Sn2GeS2Se4 [P3m1, trigonal] by r²SCAN+rVV10 -> formation energy per atom -0.37 eV/atom
ordered Mg0.25Cd0.25Hg0.25Zn0.25S [Pm, monoclinic] by PBEsol -> formation energy per atom -0.76 eV/atom